DFT results

According to r²SCAN with HSE06 band edges, Zn on Cu's site in Cu2O (Pn-3m) (remark: further charges may be stable) has an unpaired electron count at charge +1 of 0.00 and an unpaired electron count at charge 0 of 1.
According to r²SCAN with HSE06 band edges, N replacing S in stannite-type Ag₂ZnSnS₄ has an unpaired electron count at charge 0 of 1 and an unpaired electron count at charge -1 of 0.00.
According to r²SCAN+rVV10 with HSE06 band edges, the Te vacancy in Ga₂TeS₂ (I4₁md) (remark: further charges may be stable) has an unpaired electron count at charge +2 of 0.00, an unpaired electron count at charge 0 of 0.00, an unpaired electron count at charge -1 of 1 and an unpaired electron count at charge -2 of 0.00.
According to r²SCAN+rVV10 with HSE06 band edges, a Se-on-In antisite defect in silver indium selenide AgIn₅Se₈ (P4̄2m) (Wyckoff site 4m, x = 0, y = 0.5, z = 0.25) has an unpaired electron count at charge +1 of 0.00, an unpaired electron count at charge 0 of 1 and an unpaired electron count at charge -1 of 0.00.